Calculated properties

According to a learned potential, in random cells that it relaxed and DFT didn't, potassium niobium vanadium oxide (K6Nb5V5O28) in Cm (pair: Nb V) has an E_ord (MLIP energies, cells relaxed with the MLIP and not DFT) of 41 meV atom⁻¹.

At the a learned potential, in random cells that it relaxed and DFT didn't level, CaAgTlIn intermetallic in Pmma (pair: In Tl) shows an E_ord (MLIP energies, cells relaxed with the MLIP and not DFT) of 0.0 meV atom⁻¹.

According to a learned potential, in random cells that it relaxed and DFT didn't, barium holmium gallium selenide (Ba2HoGaSe5) in Cmc2_1 (pair: Ga Ho) has an E_ord (MLIP energies, cells relaxed with the MLIP and not DFT) of 76 meV atom⁻¹.

According to a learned potential, in random cells that it relaxed and DFT didn't, CrTaO4 in I41md (pair: Cr Ta) has an E_ord (MLIP energies, cells relaxed with the MLIP and not DFT) of 45 meV atom⁻¹.

According to a learned potential, in random cells that it relaxed and DFT didn't, Al5C3N in P6_3/mmc (pair: C N) has an E_ord (MLIP energies, cells relaxed with the MLIP and not DFT) of 63 meV atom⁻¹.

According to a learned potential, in random cells that it relaxed and DFT didn't, TaPd2Cu intermetallic in I4/mmm (pair: Cu Pd) has an E_ord (MLIP energies, cells relaxed with the MLIP and not DFT) of 55 meV atom⁻¹.

According to a learned potential, in random cells that it relaxed and DFT didn't, chromium titanium oxide (Cr2Ti2O7) in P-1 (pair: Cr Ti) has an E_ord (MLIP energies, cells relaxed with the MLIP and not DFT) of 21 meV atom⁻¹.

According to a learned potential, in random cells that it relaxed and DFT didn't, TmZrGa4 intermetallic in Imm2 (pair: Tm Zr) has an E_ord (MLIP energies, cells relaxed with the MLIP and not DFT) of -1 meV atom⁻¹.

At the a learned potential, in random cells that it relaxed and DFT didn't level, LN-type zinc metatitanate (pair: Ti Zn) shows an E_ord (MLIP energies, cells relaxed with the MLIP and not DFT) of 40 meV atom⁻¹.